Computed values

[DFT-r2SCAN] rock-salt magnesium oxide, Cu_i migration, path: the lowest for long-range travel, charge +1 (remark: it may have changed its form; not checked against measurements): migration barrier at +1% strain under uniaxial stress along [110] in the most favourable orientation = 0.087 eV
[LAK on r²SCAN geometries] amorphous InGaZnO4 of low density (5.53 g/cm³), O atom (bonded to 1 In, 2 Ga and 1 Zn at 1.90 to 2.36 Å), defect-free, quenched sample 8 (remark: such values missed their lab check; a learned potential made the glass): quadrupole coupling C_Q of ¹⁷O = -2.27 MHz
[HSE06-D3(BJ)//r²SCAN+rVV10] amorphous HfO2 with 6.7 OH per nm², reaction [C4H9S]* + Hf(NMe2)4 → NMe2* + [C4H9S]Hf(NMe2)3 (Hf(NMe2)4 = tetrakis(dimethylamido)hafnium) at a full inhibitor layer of butanethiol (bound by BuSH + OH* → C4H9S* + H2O; 3.3 per nm²), less one molecule per cell,, 1.19 nm² cell (remark: not checked against measurements; in the adsorbed product the ligand only bridges to the surface; one patch of a glass that a learned potential made): reaction energy (from the separated reactants to the adsorbed products) = -1.25 eV
[DFT-HSE06] diamond cubic silicon (#227), complex of an O interstitial defect and a substitutional N dopant, in its lowest form at each charge: lowest principal value of the elastic dipole (positive if it expands the crystal) (charge -1, Fermi level at the valence band top) = -18.3 eV, middle principal value of the elastic dipole (positive if it expands the crystal) (charge -1, Fermi level at the valence band top) = -7.6 eV, highest principal value of the elastic dipole (positive if it expands the crystal) (charge -1, Fermi level at the valence band top) = 7.2 eV
[r²SCAN+rVV10//rev-vdW-DF2] the reaction Ru(acac)* → Ru(CH3C(O)CHC(CH2)O)* + H* on Ru(10-15), acac: acetylacetonate (remark: this method puts whole depositions too far uphill): reaction energy (each species adsorbed separately) = -0.78 eV
[transition-state theory on ωB97M-V//r²SCAN+rVV10] a-Al2O3 with an OH site density of 7.2 sites/nm², reaction O-H* + SiPh(OMe)3 → O-SiPh(OMe)2* + MeOH (SiPh(OMe)3 = trimethoxy(phenyl)silane), 2.22 nm² cell, gas at 10 Pa (remark: not checked against measurements; one patch of a glass that a learned potential made; the slab has a lower form; with estimated vibrations): Arrhenius activation energy of desorption of the gaseous product (250 °C) = 0.65 eV, log10 of the rate constant of desorption of the gaseous product in s⁻¹ (250 °C) = 10.3
[ωB97M-V/SMD//B3LYP-D4 with no outer waters] [IrCl(OH)(H2O)4]⁺(aq), octahedral, singlet: HOMO energy = -9.116 eV, LUMO energy (may be a diffuse state) = 0.477 eV, continuum solvation energy = -371.5 kJ/mol, dipole moment (about the center of mass) = 10.36 D
[one-shot HSE06 on r²SCAN+rVV10 orbitals and geometries] isolated slab with 10 metal-atom layers built from bulk ferroelectric Pca21 Hf0.5Zr0.5O2 in the (101) orientation, polar axis c, Hf and Zr in alternate planes, bare (remark: not checked against measurements; the k-mesh can miss a band edge): ionisation energy (polarization's positive face) = 4.71 eV, ionisation energy (polarization's negative face) = 7.47 eV, electron affinity (polarization's positive face) = 1.45 eV, electron affinity (polarization's negative face) = 4.21 eV, calculated band gap (counting any surface states) = 3.26 eV
[transition-state theory on optB88-vdW//r²SCAN+rVV10] a-SiO2 with an OH site density of 4.1 sites/nm², reaction O-H* + Hf(OtBu)4 → O-Hf(OtBu)3* + tBuOH (Hf(OtBu)4 = tetrakis(tert-butoxo)hafnium) at a full inhibitor layer of butylphosphonic acid (bound by BuPO3H2 + OH* → PC4H10O3* + H2O; 3.4 per nm²), less one molecule per cell,, 1.45 nm² cell, gas at 10 Pa (remark: not checked against measurements; from a constrained structure, not a true saddle; one patch of a glass that a learned potential made; the separated products may be too high; the slab has a lower form; with estimated vibrations): log10 of the net rate per site in s⁻¹, ignoring competing reactions (150 °C) = -12.5, log10 of the net rate per site in s⁻¹, ignoring competing reactions (250 °C) = -11.7, log10 of the net rate per site in s⁻¹, ignoring competing reactions (350 °C) = -11.1
[ωB97M-V//ωB97X-D3(BJ)] gas-phase dissociation Ta(CH2Ph)Cl4⁺ → Ta(CH2Ph)Cl3 + Cl⁺ (remark: not checked against measurements): dissociation energy at 0 K = 8.46 eV
[DFT-r2SCAN] beta-silicon nitride, complex of an O interstitial defect and an Al-on-Si substitution, in its lowest form at each charge (remark: not checked against measurements): transition level above valence band (0/-1) = 0.26 eV, pressure coefficient of the transition level's height above the valence band (0/-1) = -2 meV/GPa, pressure coefficient of the transition level's depth below the conduction band (0/-1) = 16 meV/GPa
[DFT-r2SCAN] Ru-substituting P at the [001] symmetric tilt Σ5 (310) grain boundary in CsCl-type RuAl, substituting for Ru 0.5 Å from the boundary plane, one solute atom per 0.84 nm² (remark: not checked against measurements): segregation energy from a substitutional site in bulk RuAl (negative if bound) = -0.56 eV
[DFT-r2SCAN] a-In–Ga–Zn–O with cation ratio In:Ga:Zn = 4:1:1, metal with a share of the trapped electrons at an O vacancy holding one H (charge -1; with two electrons trapped on metals) (remark: such values missed their lab check; a learned potential made the glass; some sites may ionize in a larger cell; some sites aren't minima in HSE06; some sites include a lasting rearrangement of the glass; most sites are probably less stable than at charge +1): size of the quadrupole coupling C_Q of ⁷¹Ga (mean over 4 sites where that is Ga) = 16.4 MHz, size of the quadrupole coupling C_Q of ⁷¹Ga (lowest of 4 sites where that is Ga) = 8.9 MHz, size of the quadrupole coupling C_Q of ⁷¹Ga (highest of 4 sites where that is Ga) = 27.6 MHz, scatter (1σ) of the size of the quadrupole coupling C_Q of ⁷¹Ga (over 4 sites where that is Ga) = 8.9 MHz
[DFT-r2SCAN] HfO2:Ce (Pca2₁, Ce on 6.25% of cation sites), (001) film at +1% biaxial strain, one quasi-random Hf30Ce2O64 cell, single domain, axis 1 the long one and 3 along the polarization as counted from fluorite (remark: not checked against measurements): piezoelectric constant e33 = -1.69 C/m², piezoelectric constant e31 = -2.49 C/m², piezoelectric constant e32 = -1.63 C/m², piezoelectric constant e15 = -0.43 C/m², piezoelectric constant e24 = 0.53 C/m²
[HSE06 band edges on the r²SCAN+rVV10 line-up] shorted FeCAP made of (001)-oriented Pca21 Hf0.5Zr0.5O2 and W(110) electrodes, 8 cation planes thick, ordered alloy, bcc W strained to fit the film, abrupt single-domain model, polarization counted from cubic fluorite, with Al in place of all the outermost cations and 1/2 O removed for each outermost cation at its top interface, polarized away from the top interface (remark: this method missed its lab check): electron barrier (interface that the polarization points away from) = 2.84 eV, electron barrier (interface that the polarization points toward) = 2.42 eV, hole barrier (interface that the polarization points away from) = 2.95 eV, hole barrier (interface that the polarization points toward) = 3.38 eV
[collision-limit rate theory on ωB97M-V//ωB97X-D3(BJ)] the gas-phase ligand exchange ScCl3 + SiH(CH3)3 → ScHCl2 + SiCl(CH3)3 (remark: not checked against measurements; no saddle was found, and the real rate may be far lower): log10 of an upper bound on the reaction probability per collision (100 °C, high-pressure limit) = -13.2, log10 of an upper bound on the reaction probability per collision (200 °C, high-pressure limit) = -10.2, log10 of an upper bound on the reaction probability per collision (300 °C, high-pressure limit) = -8.3, log10 of an upper bound on the reaction probability per collision (400 °C, high-pressure limit) = -6.9